Simulation summary

- α-Al2O3 in R-3c, Zn on Al's site, charge -1, no free-carrier scattering, 1e20 defects/cm³: PBEsol (partly with r²SCAN force constants) + T-matrix and Boltzmann transport (remark: the same calculation in r2SCAN missed its lab check on dopants that give free carriers; the defect's scattering is probably a little low) avg. phonon-defect relaxation rate 1/τ_def (f = 2 THz) 0.43 ns⁻¹, avg. phonon-defect relaxation rate 1/τ_def (f = 3 THz) 4.1 ns⁻¹, avg. phonon-defect relaxation rate 1/τ_def (f = 4 THz) 82 ns⁻¹, avg. phonon-defect relaxation rate 1/τ_def (f = 6 THz) 120 ns⁻¹, avg. phonon-defect relaxation rate 1/τ_def (f = 8 THz) 82 ns⁻¹, avg. phonon-defect relaxation rate 1/τ_def (f = 12 THz) 100 ns⁻¹
- 4H-SiC in P63mc, Li on Si's site, 4H polytype, quasi-cubic (k) Si site, neutral, 3 unpaired electrons, 1e20 defects/cm³: PBEsol (partly with r²SCAN force constants) + T-matrix and Boltzmann transport (remark: the same calculation in r2SCAN missed its lab check; leaves out scattering by the defect's spin or reorientation; the change in the bonds probably reaches beyond the atoms calculated; from a small supercell, whose images affect the defect strongly) avg. phonon-defect relaxation rate 1/τ_def (f = 2 THz) 0.78 ns⁻¹, avg. phonon-defect relaxation rate 1/τ_def (f = 3 THz) 4.1 ns⁻¹, avg. phonon-defect relaxation rate 1/τ_def (f = 4 THz) 15 ns⁻¹, avg. phonon-defect relaxation rate 1/τ_def (f = 6 THz) 160 ns⁻¹, avg. phonon-defect relaxation rate 1/τ_def (f = 8 THz) 160 ns⁻¹, avg. phonon-defect relaxation rate 1/τ_def (f = 12 THz) 120 ns⁻¹
- ZnInGaO4 (indium gallium zinc oxide) in R3m, Y incorporated on the In sublattice (Y_In), ordered structure, neutral charge state, defect concentration 1×10²⁰ cm⁻³: r²SCAN + T-matrix and Boltzmann transport (remark: this method missed its lab check; the real, disordered material conducts heat much less well) avg. phonon-defect relaxation rate 1/τ_def (f = 0.5 THz) 0.0024 ns⁻¹, avg. phonon-defect relaxation rate 1/τ_def (f = 1 THz) 0.037 ns⁻¹, avg. phonon-defect relaxation rate 1/τ_def (f = 1.5 THz) 0.18 ns⁻¹, avg. phonon-defect relaxation rate 1/τ_def (f = 2 THz) 0.56 ns⁻¹, avg. phonon-defect relaxation rate 1/τ_def (f = 3 THz) 13 ns⁻¹, avg. phonon-defect relaxation rate 1/τ_def (f = 4 THz) 5.8 ns⁻¹
- wurtzite ZnO in P63mc, Sn on Zn's site, charge +2, no free-carrier scattering, 1e20 defects/cm³: HSE06 (partly with r²SCAN force constants) + T-matrix and Boltzmann transport (remark: the same calculation in r2SCAN missed its lab check on dopants that give free carriers; the defect's scattering is probably a little low; the change in the bonds probably reaches beyond the atoms calculated; the longest shear waves are probably too slow) avg. phonon-defect relaxation rate 1/τ_def (f = 0.5 THz) 0.033 ns⁻¹, avg. phonon-defect relaxation rate 1/τ_def (f = 1 THz) 0.50 ns⁻¹
- β-gallium oxide, W incorporated on the Ga sublattice (W_Ga), Ga_oct site, charge state +3, n_def = 1 × 10²⁰ cm⁻³, scattering by free carriers not included: r²SCAN + T-matrix and Boltzmann transport (remark: this method missed its lab check on dopants that give free carriers; the defect's scattering is probably a little low; the change in the bonds probably reaches beyond the atoms calculated; the longest shear waves are probably too slow) avg. phonon-defect relaxation rate 1/τ_def (f = 1 THz) 16 ns⁻¹
- cubic diamond (carbon), W at a substitutional site (W_C), charge q = 0, 2S = 2, n_def = 1×10²⁰ cm⁻³: PBEsol (partly with r²SCAN force constants) + T-matrix and Boltzmann transport (remark: the same calculation in r2SCAN missed its lab check; leaves out scattering by the defect's spin or reorientation; from a small supercell, whose images affect the defect strongly) avg. phonon-defect relaxation rate 1/τ_def (f = 4 THz) 1700 ns⁻¹, avg. phonon-defect relaxation rate 1/τ_def (f = 6 THz) 46 ns⁻¹, avg. phonon-defect relaxation rate 1/τ_def (f = 8 THz) 36 ns⁻¹, avg. phonon-defect relaxation rate 1/τ_def (f = 12 THz) 75 ns⁻¹, avg. phonon-defect relaxation rate 1/τ_def (f = 16 THz) 180 ns⁻¹, avg. phonon-defect relaxation rate 1/τ_def (f = 24 THz) 120 ns⁻¹